First-principles data

When NaMg₃ZnPAs₂ (No. 25) is calculated with DFT (PBEsol), the conduction-band effective mass is 0.39 m0.
We ran r²SCAN+D3(BJ)-ATM on CsGaSe2 (C2/c) (remark: doubtful) and found that its conduction-band effective mass is 0.69 m0.
When Al<sub>5</sub>InAs<sub>4</sub>P<sub>2</sub> (P3m1) is calculated with mTASK, the conduction-band effective mass is 0.38 m0.
We ran WC on Al2CTe (I-42d) and found that its conduction-band effective mass is 0.29 m0.
When ordered In<sub>0.5</sub>Ga<sub>0.375</sub>Al<sub>0.125</sub>P (P-4m2) is calculated with DFT (r2SCAN), the conduction-band effective mass is 0.13 m0.
When BaKSeBr (P4/mmm) is calculated with DFT (PBEsol), the conduction-band effective mass is 0.45 m0.
When magnesium cadmium zinc sulfide (MgCdZnS<sub>3</sub>) (P3m1) is calculated with MVS, the conduction-band effective mass is 0.24 m0.
We ran DFT-LDA on Cu<sub>2</sub>MgSiSeTe<sub>3</sub> (Cm) (remark: doubtful) and found that its conduction-band effective mass is 0.11 m0.
We ran DFT-LDA on strontium gallium oxide (SrGa<sub>2</sub>O<sub>4</sub>) (C2) and found that its conduction-band effective mass is 0.34 m0.
When sodium silver platinum fluoride (NaAgPtF<sub>6</sub>) (P312) is calculated with DFT (PBEsol) (remark: doubtful), the conduction-band effective mass is 3.78 m0.
When YIn<sub>3</sub>Sb<sub>2</sub>Te<sub>6</sub> (Cm) is calculated with N12-SX, the conduction-band effective mass is 0.22 m0.
We ran DFT (PBEsol) on cesium scandium sulfide (CsScS<sub>2</sub>) (R-3m) and found that its conduction-band effective mass is 0.49 m0.
When cesium sodium indium bromide (Cs<sub>2</sub>NaInBr<sub>4</sub>) (P2/m) is calculated with AM05, the conduction-band effective mass is 0.61 m0.
We ran LDA (VWN) on CsNaIn2Br4 (P2/m) and found that its conduction-band effective mass is 0.42 m0.
We ran DFT (r2SCAN) on AgIO<sub>3</sub> (R3m) and found that its conduction-band effective mass is 0.58 m0.
We ran hybrid DFT (HSE06) on Zn<sub>2</sub>SnSiBiAs<sub>3</sub> (P1) and found that its conduction-band effective mass is 0.05 m0.
When Al<sub>2</sub>CuAgS<sub>2</sub>Te<sub>2</sub> (C2) is calculated with HISS, the conduction-band effective mass is 0.26 m0.
When calcium aluminum carbide (CaAl<sub>2</sub>C<sub>2</sub>) (P-3m1) is calculated with mBEEF, the conduction-band effective mass is 0.40 m0.
When Li2HgSnSSe3 (Cm) is calculated with v2-sregTM, the conduction-band effective mass is 0.17 m0.
When potassium lithium cadmium sulfide (KLiCdS<sub>2</sub>) (P2/c) is calculated with LMBJ, the conduction-band effective mass is 0.47 m0.
When InLuOSe<sub>2</sub> (P4/nmm) is calculated with DFT (r2SCAN), the conduction-band effective mass is 0.17 m0.
We ran DFT (PBEsol) on AlCuSiSe<sub>4</sub> (I-4) and found that its conduction-band effective mass is 0.23 m0.
We ran PBEsol+D3(BJ) on MgSb<sub>4</sub>O<sub>8</sub> (P-1) and found that its conduction-band effective mass is 1.25 m0.
When HgBe<sub>3</sub>S<sub>3</sub>Se (P3m1) is calculated with r²SCAN+SOC, the conduction-band effective mass is 0.35 m0.
We ran TASK on Tl2Ga3P3S3 (Pm) and found that its conduction-band effective mass is 0.21 m0.
When ordered PbS<sub>0.4</sub>Te<sub>0.6</sub> (C2/m) is calculated with DFT-LDA (remark: doubtful), the conduction-band effective mass is 0.11 m0.
We ran rMS-RPBEl on ordered BeSnP<sub>0.5</sub>As<sub>1.5</sub> (C2) and found that its conduction-band effective mass is 0.32 m0.
We ran DFT-LDA on Sr3As2 (P-3m1) and found that its conduction-band effective mass is 0.39 m0.
We ran r²SCAN-L on ordered Cs<sub>0.5</sub>Rb<sub>0.5</sub>KAuSb (Pm) and found that its conduction-band effective mass is 0.44 m0.
When Ga<sub>2</sub>SiTe (I-42d) is calculated with DFT (PBEsol), the conduction-band effective mass is 0.15 m0.
When barium radium fluoride (BaRa<sub>3</sub>F<sub>8</sub>) (Pm-3m) is calculated with DFT (r2SCAN), the conduction-band effective mass is 0.46 m0.
When InLa<sub>2</sub>SbTe<sub>6</sub> (Cm) is calculated with r²SCAN+D3(BJ) (remark: doubtful), the conduction-band effective mass is 0.45 m0.